Calculations on a C atom (bonded to 3 H and C; one of 2 alike) of intact adsorbed ZnEt2 on Al(111) (clean surface) (coverage 0.91 per nm²) with RPBE ΔSCF on r2SCAN+rVV10 geometries (remark: not checked against measurements; at best metastable, as a reacted form is lower) yield a C 1s CLS (reference: C bonded to 3 H and C in gas-phase Et2Zn, work function φ of the adsorbate-free surface added) of -1.82 eV. Calculations on a C atom (in C7H11Ru; bonded to 2 H, C and Ru; one of 2 alike) of the adsorbed product of the step O-H* + Ru(EtCp)(dmpd) → O-Ru(dmpd)* + EtCpH (dmpd = 2,4-dimethylpentadienyl) on α-cristobalite SiO2(101) with 4.9 single silanols per nm² (coverage 0.61 per nm²) with PBEsol ΔSCF on r2SCAN+rVV10 geometries (remark: not checked against measurements; the product may have lower forms) yield a core-level C 1s binding-energy shift (relative to C bonded to 2 H, C and Ru in gaseous Ru(EtCp)(dmpd)) of 0.60 eV. Calculations on a C atom (in CH3S; bonded to 3 H and S) of reacted MeSH (split into CH3S (on Ru) and H (on Ru)) on Ru(0001) (clean surface) (coverage 0.99 per nm²) with RPBE ΔSCF on r2SCAN+rVV10 geometries (remark: not checked against measurements; other products may be lower) yield a core-level C 1s binding-energy shift (relative to C bonded to 3 H and S in gaseous MeSH, after adding the adsorbate-free surface's work function) of -1.79 eV. Calculations on a C atom (bonded to 3 H and S) of intact adsorbed MeSO3H on Mo(110) surface with a 1/2 ML (2×1) oxygen overlayer in threefold sites (coverage 0.89 per nm²) with r2SCAN ΔSCF on r2SCAN+rVV10 geometries (remark: not checked against measurements; at best metastable, as a reacted form is lower) yield a core-level C 1s binding-energy shift (relative to C bonded to 3 H and S in gaseous MeSO3H, after adding the adsorbate-free surface's work function) of -1.25 eV, an initial-state part of the C 1s shift (relative to C bonded to 3 H and S in gaseous MeSO3H, after adding the adsorbate-free surface's work function) of 0.42 eV and a final-state (screening) part of the C 1s shift (relative to C bonded to 3 H and S in gaseous MeSO3H, after adding the adsorbate-free surface's work function) of -1.67 eV. Calculations on a C atom (in C2H6Al; bonded to 3 H and Al; one of 2 alike) of the adsorbed product of the step O-SiMe3* + AlMe3 → O-AlMe2* + SiMe4 (earlier: SiMe3(NMe2) binds at O-H and loses NMe2 as HNMe2) on surface-hydroxylated (0001) α-Al2O3 (areal density of bridging OH = 15.3 nm⁻²) (coverage 0.73 per nm²) with PBEsol ΔSCF on r2SCAN+rVV10 geometries (remark: not checked against measurements; the product may have lower forms) yield a C 1s core-level shift with respect to C bound to 3 H and Al in gaseous TMA of -1.84 eV. Calculations on a C atom (bonded to H, O and 2 C) of intact adsorbed iPrOH on Ir(111)-(2×2)-O (θ = 1/4, fcc sites) (coverage 0.98 per nm²) with RPBE ΔSCF on r2SCAN+rVV10 geometries (remark: not checked against measurements) yield a core-level C 1s binding-energy shift (relative to C bonded to H, O and 2 C in gaseous iPrOH, after adding the adsorbate-free surface's work function) of -0.57 eV. Calculations on a C atom (in C9H24HfN3; bonded to 3 H and C; one of 3 alike) of the adsorbed product of the step O-H* + Hf(NEtMe)4 → O-Hf(NEtMe)3* + HNEtMe on surface-hydroxylated m-HfO2(001) (7.6 OH_br/nm²) (coverage 0.95 per nm²) with PBEsol ΔSCF on r2SCAN+rVV10 geometries (remark: not checked against measurements; the product may have lower forms) yield a C 1s core-level shift (CLS) relative to the C atom with 3 H and one C as nearest neighbors in the free Hf(NEtMe)4 molecule of -0.44 eV. With PBEsol ΔSCF on r2SCAN+rVV10 geometries, we obtain for a C atom (bonded to 3 H and Al; one of 2 alike) of intact adsorbed AlMe2Cl on Si(100)-(2×1) with every dimer capped by one NH2 and one H, the NH2 groups aligned on one side of the row (coverage 0.85 per nm²) (remark: not checked against measurements) a ΔBE(C 1s) vs. C bonded to 3 H and Al in AlMe2Cl(g) of -2.32 eV. Calculations on a C atom (in C4H12NSi; bonded to 3 H and N; one of 2 alike) of the adsorbed product of the step N-H* + SiMe2(NMe2)2 → N-SiMe2(NMe2)* + HNMe2 on β-Si3N4 (0001) facet functionalized with NH2 at 6.0/nm² and NH at 6.0/nm² (coverage 0.67 per nm²) with PBEsol ΔSCF on r2SCAN+rVV10 geometries (remark: not checked against measurements; the product may have lower forms) yield a C 1s XPS chemical shift vs. C bonded to 3 H and one N in gas-phase BDMADMS of -1.04 eV.